First-principles data

GGA-PBE predicts that YLuSi2O7 (space group C2) (remark: doubtful) has a hole effective mass (harmonic mean over directions) of 2.700 mₑ.